Computed values

| compound | symmetry | system | functional | remark | result |
|---|---|---|---|---|---|
| amorphous InGaZnO4 | - | O atom (of a hydroxyl; neighbours Ga at 1.84 Å (which has 4 O), In at 2.12 Å (5 O); H at 1.042 Å; 1.04 Å from the defect) at interstitial H (charge +1; as a hydroxyl; nearest metals Ga at 2.3 Å, In at 2.7 Å, In at 2.8 Å, Ga at 2.8 Å and In at 3.0 Å) | LAK ΔSCF on r2SCAN geometries | a learned potential made the glass; without the cell's charged background, about 0.2 eV higher per unit of positive charge | core-electron binding energy shift ΔCEBE of O 1s from the O mean in the defect-free film 1.42 eV |
| amorphous SiO2 with 4.1 Si-CH3 per nm² | - | O atom (in OH; bonded to H, and to Si of the surface) of reacted OH (bonded to the surface, from which CH3 came loose), coverage 0.69 per nm² | PBEsol ΔSCF on r2SCAN+rVV10 geometries | not checked against measurements; one small patch, and a learned potential made the glass; other products may be lower | ΔEB(O 1s) relative to O bound to 2 H in H2O(g) -2.21 eV |
| a-InGaZnO (In:Ga:Zn = 1:3:2) | - | O atom (neighbours Ga at 1.87 Å (which has 5 O), Ga at 1.90 Å (4 O), Zn at 1.98 Å (4 O); 3.96 Å from the defect) at an O vacancy (charge +2; the missing O was bonded to 1 In, 1 Ga and 1 Zn; nearest metals In at 2.2 Å, Ga at 2.5 Å, Zn at 2.7 Å, Zn at 3.0 Å and Ga at 3.8 Å) | LAK ΔSCF on r2SCAN geometries | not checked against measurements; a learned potential made the glass; includes a lasting rearrangement of the glass; without the cell's charged background, about 0.2 eV higher per unit of positive charge | core-electron binding energy shift ΔCEBE of O 1s from the O mean in the defect-free film 0.26 eV |
| monoclinic HfO2 | P21/c | interstitial O next to interstitial O, charge +2, atom: O with 2 O at 1.47 to 1.51 Å and 2 Hf at 2.29 to 2.54 Å, part of the defect | HSE06 ΔSCF on r2SCAN geometries | such values missed their lab check | O 1s core-level binding energy shift relative to the average over O sites in the perfect crystal 5.67 eV |
| HfZrO4 | Pc | interstitial N, polar orthorhombic phase, Hf and Zr in alternate (001) planes, charge +1, atom: O with 1 N at 1.41 Å, 2 Zr at 2.13 to 2.26 Å and 1 Hf at 2.62 Å, 1.4 Å from the defect | r2SCAN ΔSCF | such values missed their lab check | O 1s binding energy shift with respect to the corresponding site in the pristine bulk 2.34 eV; O 1s core-level binding energy shift relative to the average over O sites in the perfect crystal 2.12 eV; initial-state contribution to the O 1s core-level shift relative to the same site in the perfect crystal 2.18 eV; final-state term of the O 1s CLS (referenced to the equivalent site in the defect-free bulk) 0.16 eV |
| SiO2 on Si0.75Ge0.25(001) strained to Si | - | O atom (bonded to 2 Si at 1.62 to 1.67 Å with an angle of 129°; 5.1 Å from the defect's centre; 0.8 Å into the amorphous SiO2 from the interface) at interstitial H (charge -1; 0.7 Å into the amorphous SiO2 from the interface) in a stack | HSE06 ΔSCF | atoms' shifts narrowly missed their lab check; one small model of the interface; the alloy is an ordered stand-in | O 1s CLS vs. mean BE inside defect-free a-SiO2 -1.58 eV |